According to r2SCAN, NiPt$_{6}$Zn$_{2}$ (#12) has a heat of formation of -0.32 eV/atom.

At the r2SCAN+rVV10 level, BeGa$_{2}$Te$_{4}$ (#82) shows a heat of formation of -0.41 eV/atom.

According to r2SCAN, Li$_{4}$WO$_{5}$ (#15) has a heat of formation of -2.40 eV/atom.

At the HSE06 level, Mg$_{3}$Al$_{2}$N$_{4}$ (#194) shows a heat of formation of -1.04 eV/atom.

At the r2SCAN+rVV10 level, K$_{12}$Hg$_{2}$AsTe$_{5}$ (#166) shows a heat of formation of -1.00 eV/atom.

According to r2SCAN+rVV10, K$_{2}$W$_{7}$S$_{16}$ (#7) has a heat of formation of -0.92 eV/atom.

At the r2SCAN+rVV10 level, In$_{9}$RhTe$_{8}$ (#148) shows a heat of formation of -0.35 eV/atom.

According to r2SCAN, CsRbLa$_{2}$Th$_{2}$Ti$_{2}$O$_{12}$ (#51) has a heat of formation of -3.48 eV/atom.

Measurements on CuI (F-43m) find a formation enthalpy of -67.8 kJ/mol (298.15 K). According to HSE06, wurtzite CuI (#186) has a heat of formation of -0.38 eV/atom.

As measured, Pt3Si (phase not stated) has a formation enthalpy of -211 kJ/mol (298 K). At the PBEsol level, Fe3C-type Pt$_{3}$Si shows a heat of formation of -0.54 eV/atom.

At the r2SCAN level, BaSr2SiO5 (I4/mcm) shows a heat of formation of -3.22 eV/atom.

At the r2SCAN+rVV10 level, NaGdGe$_{30}$Te$_{24}$Se$_{8}$ (#8) shows a heat of formation of -0.15 eV/atom.

At the r2SCAN level, Lu$_{2}$Cr$_{3}$O$_{12}$ (#60) shows a heat of formation of -2.46 eV/atom.

At the r2SCAN level, Ti7In2Ga2B8 (Pmn21) shows a heat of formation of -0.82 eV/atom.

At the r2SCAN+U+rVV10 level, Fe4B6O13 (I-42m) shows a heat of formation of -2.28 eV/atom.

At the r2SCAN level, Ba$_{2}$La$_{5}$As$_{4}$S$_{3}$ (#139) shows a heat of formation of -2.08 eV/atom.

According to r2SCAN, HfCo$_{3}$B$_{2}$ (#191) has a heat of formation of -0.49 eV/atom.

According to r2SCAN, W3Ni2N (P4132) has a heat of formation of -0.19 eV/atom.

According to r2SCANh, Ag$_{6}$Mn$_{5}$AuF$_{36}$ (#2) has a heat of formation of -1.98 eV/atom.

According to r2SCAN, Sr$_{5}$MoO$_{8}$ (#58) has a heat of formation of -2.80 eV/atom.

According to PBEsol, NaSr6O6F (R-3) has a heat of formation of -2.74 eV/atom.

At the PBEsol level, HfTiC (P63/mmc) shows a heat of formation of -0.59 eV/atom.

According to r2SCAN, Ti$_{3}$Pt (#223) has a heat of formation of -0.69 eV/atom.

According to r2SCAN, Sc5Ti4N7 (C2/m) has a heat of formation of -1.87 eV/atom.